Calculated properties

Within HSE06@PBE, an ultrathin sheet of trigonal CdH2O2 (P-3m1, No. 164) (1 monolayer) is found to have a calculated smallest direct gap of 3.894 eV.
monoclinic SnPtS4 (P2/m, No. 10) was studied in GLLB-SC, where its calculated smallest direct gap equals 1.548 eV.